MgHg2Cd2Se5 in I-4m2
functional: GW (G0W0 from r2SCAN)
calculated electronic band gap: 1.07 eV

Ir6 Pt1 W5 in Immm
functional: r2SCAN meta-GGA
plasma energy: 3.94 eV
RMS Fermi velocity: 4.24 ×10⁵ m/s
λ × ρ_0: 14.8 ×10⁻¹⁶ Ω m²
minimum plasma frequency: 3.10 eV
ħω_p (max): 4.88 eV
resistivity–mean free path product along the best axis: 9.81 ×10⁻¹⁶ Ω m²